Computed values

orthorhombic HfO2 [Pca2_1, no. 29], zirconium–carbon defect pair (Zr_Hf–C_O), charge -1, spin 1/2, on the O site with 4 Hf at a mean 2.18 Å, about C1 symmetry, nucleus: O with 3 Hf at 2.14 to 2.22 Å and 1 Zr at 2.27 Å, 2.53 Å from the atom with the most spin | DD-PBE0 on HSE06 geometries (remark: this charge is never the stable one; the electron may be partly the host's own) | ¹⁷O hyperfine coupling (A_xx + A_yy + A_zz)/3 -24.4 MHz | ¹⁷O dipolar hyperfine coupling T (A∥ = a_iso + 2T) -8.97 MHz | C_Q(¹⁷O) 1.07 MHz | Voronoi atomic spin population ρ 0.059 electrons